homogeneous gas reaction SiH3N(CH3)2 + GeH2 → CH3N(CH3)SiH2GeH3 (bond insertion) / ωB97X-D3(BJ) / Hirshfeld charge on the Si in the product 0.28 e / Hirshfeld charge on the Ge in the product 0.14 e